DFT results

r²SCAN predicts that InNbO₄ (indium orthoniobate) (C2/m) has an ε(0) of 19.3.
HSE06 predicts that GaZrSbO₆ (P4₂nm) has an electronic dielectric constant of 4.04, a real part of the refractive index of 2.01, a birefringence of 0.111, a sub-bandgap reflectance of 0.113 and a clamped-ion polarisability of 12.4 Å³ per formula unit.
r²SCAN gives SrIrGa₆ (P4/mmm) a superconducting transition temperature for μ* = 0.10 of 1.8 K and a superconducting transition temperature for μ* = 0.16 of 0.61 K.
r²SCAN gives Sn 3d core-level photoemission in Ni₂SnP (Pnma) (reference: white tin, in space group 141) a Fermi-level-referenced binding energy (BE) of 485.04 eV, a core-electron binding energy shift (ΔCEBE) of 0.14 eV, an initial-state component of the XPS chemical shift of -0.02 eV and a final-state contribution to the CLS of 0.16 eV.
r²SCAN predicts that Y3O4Cl (Cmcm) has a phonon cut-off frequency ν_max of 660 1/cm, a highest LO phonon frequency at Γ of 647 1/cm, a phonon band centre of 298 1/cm, a TD derived from the average phonon frequency of 571 K, a largest phonon DOS gap of 0 1/cm and a phonon zero-point energy EZP of 55.3 meV atom⁻¹.
r²SCAN predicts that Lu₂Ti₂O₇ (lutetium dititanate) (P2₁) has a dimensionless Fröhlich coupling strength for electrons of 5.76, a hole Fröhlich coupling constant of 4.38, a hole polaron binding energy of 356 meV and a mean longitudinal optical phonon energy of 75 meV.
r2SCAN+rVV10 gives TaCl4 (C2/m) a specific heat at constant volume at 298 K of 0.353 kJ/(kg K).
r2SCAN+U gives BaMn₂FeSi₂O₉ (C2) (at 300 K) a phononic part of the thermal conductivity for heat flow along the crystallographic a axis of 0.97 W/m-K, a κph ∥ b of 1.5 W/m-K and a κL,c of 1.9 W/m-K.
r2SCAN and r2SCAN+rVV10 gives Ag₃VS₄ (P4̄3m) (remark: signs depend on the cell's orientation) a r41 (electronic contribution) of -0.30 pm/V.
r²SCAN gives delafossite copper(I) gallium oxide (R3̄m) a fixed-lattice dE_CBM/dT at 300 K of -0.27 meV/K, a CBM ZPR (fixed lattice) of -100 meV and a CB edge energy shift ΔEc at 300 K excluding lattice expansion of -153 meV.
r²SCAN gives Bi(TeO₃)F (Pca2₁) (remark: signs depend on the cell's orientation) a piezoelectric coefficient d15 of -19.9 pC/N, a piezoelectric coefficient d24 of 20.1 pC/N, a piezoelectric coefficient d31 of 0.5 pC/N, a piezoelectric coefficient d32 of 14.3 pC/N and a piezoelectric coefficient d33 of -7.0 pC/N.
r2SCAN+rVV10 and r2SCAN gives Ga₂Te₂Se (Cc) a maximum thickness-shear electromechanical coupling coefficient k² of 1.0 %, a largest thin-film piezoelectric coefficient e31,f of 0.09 C m⁻² and a largest piezoelectric energy harvesting (PEH) figure of merit of 0.06 GPa.
r²SCAN gives ScGeSbO₆ (P4₂nm) an ordinary refractive index of 2.013 and a refractive index for polarisation parallel to the c-axis of 2.121.
HSE06 + spin-orbit coupling predicts that n-type carriers in beta-dipotassium sulfate has a Seebeck coefficient S at T = 300 K and doping concentration 1e+18 cm⁻³ of -407 uV/K, a Seebeck coefficient S at T = 300 K and doping concentration 1e+19 cm⁻³ of -216 uV/K and a Seebeck coefficient S at T = 300 K and doping concentration 1e+20 cm⁻³ of -69 uV/K.
r2SCAN+U predicts that Ba3FeSbO7 (I4mm) has a specific heat at constant volume at 298 K of 0.356 kJ/(kg K).
r²SCAN predicts that PdZrF₆ (R3̄) (at 300 K) has a phononic part of the thermal conductivity for heat flow along the crystallographic a axis of 2.8 W/m-K, a κph ∥ b of 2.8 W/m-K and a κL,c of 4.1 W/m-K.
r²SCAN gives β-dimagnesium silicate a percent expansion of the a axis for 1% volume expansion of 0.29, an axial strain εb (%) at a volume strain of 1% of 0.29 and a relative change in cell parameter c (%) for a relative volume change of 1% of 0.42.
r²SCAN gives L10 AgAu a bulk resistivity at room temperature of 2.7 μΩ·cm.
r²SCAN gives Zr2CS MAX phase (P63/mmc) a superconducting transition temperature for μ* = 0.10 of 0.00 K and a superconducting transition temperature for μ* = 0.16 of 0.00 K.
r2SCAN + spin-orbit coupling gives n-type carriers in Hg₂CdS₃ (Cc) (remark: The undoped crystal's own electrons and holes change the coefficient by 10 μV/K or more up to 10¹⁸ per cm³ at 600 K and up to 10¹⁸ at 900 K, and the second set's often at heavier doping and lower temperature too. Those values hang on the gap, and on giving electrons and holes the same relaxation time. r2SCAN usually makes a gap too narrow. HSE06 gives these bands a gap of 0.94 eV) a Seebeck coefficient S at T = 900 K and doping concentration 1e+18 cm⁻³ of -146 uV/K and a Seebeck coefficient S at T = 900 K and doping concentration 1e+19 cm⁻³ of -137 uV/K.
r²SCAN predicts that Zr₂Ti₂C₃ (C2/m) has a volume of 13.4 Å³/atom.
PBEsol on HSE06 bands predicts that hole carriers in hexagonal gallium monosulfide has an a-axis conductivity mass at 300 K of 2.5 m_0 and a conductivity effective mass along the c axis at 300 K of 0.22 m_0.
r2SCAN+U gives Ca₂BiCrO₆ (P2₁/m) (at 600 K) a phonon frequency below which 50% of the heat is carried for a grain size of 100 nm of 67 1/cm and a phonon frequency below which 90% of the heat is carried for a grain size of 100 nm of 311 1/cm.
r2SCAN + spin-orbit coupling gives holes in Cs2HgO2 (I4/mmm) a (S²σ/τ)_max at T = 300 K of 25 ×10¹⁰ W/(m K² s), a (S²σ/τ)_max at T = 600 K of 47 ×10¹⁰ W/(m K² s) and a (S²σ/τ)_max at T = 900 K of 55 ×10¹⁰ W/(m K² s).
r2SCAN+rVV10 predicts that Ti(N₃)Cl₃ (titanium azide trichloride) (P1̄) has a vibrational contribution to the free energy at 50 K of 73 meV atom⁻¹, a vibrational contribution to the free energy at 100 K of 69 meV atom⁻¹, a vibrational contribution to the free energy at 200 K of 54 meV atom⁻¹, a vibrational contribution to the free energy at 298 K of 31 meV atom⁻¹, a vibrational contribution to the free energy at 600 K of -76 meV atom⁻¹ and a vibrational contribution to the free energy at 1000 K of -273 meV atom⁻¹.
r²SCAN gives CaInAlF₆ (P312) (remark: signs depend on the cell's orientation) a piezoelectric stress coefficient e14 of 0.02 C m⁻² and a piezoelectric stress coefficient e22 of -0.68 C m⁻².
r²SCAN predicts that Pb₂(BO₃)Br (P321) has a Pb RMS displacement per axis at 298 K of 0.117 Å, a B RMS displacement per axis at 298 K of 0.113 Å, an O RMS displacement per axis at 298 K of 0.134 Å and a Br RMS displacement per axis at 298 K of 0.175 Å.
HSE06 + spin-orbit coupling gives n-type carriers in ordered CuAlTe₀.₅Se₁.₅ (C2) a (S²σ/τ)_max at T = 300 K of 1.7 ×10¹⁰ W/(m K² s), a (S²σ/τ)_max at T = 600 K of 4.5 ×10¹⁰ W/(m K² s) and a (S²σ/τ)_max at T = 900 K of 14 ×10¹⁰ W/(m K² s).
r²SCAN predicts that CuMgO₂ (I4₁/amd) has a vibrational contribution to the free energy at 50 K of 63 meV atom⁻¹, a vibrational contribution to the free energy at 100 K of 62 meV atom⁻¹, a vibrational contribution to the free energy at 200 K of 55 meV atom⁻¹, a vibrational contribution to the free energy at 298 K of 39 meV atom⁻¹, a vibrational contribution to the free energy at 600 K of -45 meV atom⁻¹ and a vibrational contribution to the free energy at 1000 K of -212 meV atom⁻¹.
r2SCAN+rVV10 predicts that PtS₂ (platinum disulphide) (R3̄m) (at 600 K) has a force from third-order IFCs as % of that from second-order IFCs at classical thermal displacements of 18, a percentage contribution of four-phonon processes to the scattering of heat-carrying phonons of 10 and a tunnelling contribution as a percentage of thermal conductivity of 0.00.
r2SCAN+rVV10 predicts that wurtzite indium monoantimonide has a specific heat (300 K) of 0.205 kJ/(kg K).
r²SCAN gives Gd₃Al₅O₁₂ (gadolinium aluminium garnet) (Ia3̄d) an orientation-averaged linear expansion coefficient α(300 K) of 6.5 ppm/°C, an average linear thermal expansion coefficient between 300 and 1000 K of 8.0 ppm/°C, a mean linear CTE at 300 K (full QHA) of 6.6 ppm/°C, a Gruneisen constant at 300 K of 1.33, a thermal pressure slope αV·KT at 300 K of 3.5 MPa/K and a ZPE-induced relative change in equilibrium volume of 0.75 % of volume.